Simulation summary

## (010)-oriented NiPtZr2 surface [Amm2], 10.1 Å thick layer
PBEsol results
mean NN distance: 2.642 Å
film thickness t from the outermost nuclear positions: 8.408 Å
closest atom–atom distance: 2.574 Å

## Hf3Ge2 [P4/mbm], (100) surface, 10.7 Å film
PBEsol results
mean NN distance: 2.688 Å
film thickness t from the outermost nuclear positions: 9.229 Å
closest atom–atom distance: 2.599 Å

## (001)-oriented Ni2Pt surface [P2/m], 18.8 Å thick layer
PBEsol results
mean NN distance: 2.506 Å
film thickness t from the outermost nuclear positions: 16.65 Å
closest atom–atom distance: 2.473 Å

## Cu2GaAlO4 [P-3m1], (11-20) surface, 4.4 Å film
PBE results
mean NN distance: 1.832 Å
film thickness t from the outermost nuclear positions: 3.121 Å
closest atom–atom distance: 1.768 Å

## (100)-oriented In2Sc3YN6 surface [C2/m], 9.8 Å thick layer
PBEsol results
mean NN distance: 2.145 Å
film thickness t from the outermost nuclear positions: 8.159 Å
closest atom–atom distance: 2.031 Å

## As4P3Br3 [Cm], free-standing 2D crystal, 2-layer
PBE+D3(BJ) results
mean NN distance: 2.498 Å
thickness t measured between outermost atomic centres: 10.11 Å
mean interlayer d-spacing: 5.740 Å

## (100)-oriented Si3CGe2 surface [I-4m2], 3.6 Å thick layer
PBE results
mean NN distance: 2.100 Å
film thickness t from the outermost nuclear positions: 5.775 Å
closest atom–atom distance: 1.811 Å

## (100)-oriented CdPt2Sr2 surface [Immm], 4.5 Å thick layer
PBEsol results
mean NN distance: 2.795 Å
film thickness t from the outermost nuclear positions: 3.509 Å
closest atom–atom distance: 2.632 Å